{"compound": "In9Y2Ca", "space_group": "#123", "system": "tin substitutional on indium (SnIn) (site 1 of 4), substituted fraction x = 1/18", "method": "r2SCAN+SOC", "density of states within about 0.4 eV of the Fermi level [states/eV per atom]": 0.442}
{"compound": "Hg3CdS2Te2(11-20) surface", "space_group": "#160", "system": "4.4 Å thin film", "method": "LDA", "remark": "doubtful: it includes the strain energy of another functional's geometry", "surface energy [J/m²]": 0.2}